LDA predicts that CdMg₂Zn₂STe₄ [Cm, monoclinic] (remark: doubtful: it includes the strain energy of another functional's geometry) has a mixing enthalpy with respect to Imm2 CdZn₄STe₄ and Imm2 CdMg₄STe₄ of 10.92 meV per atom.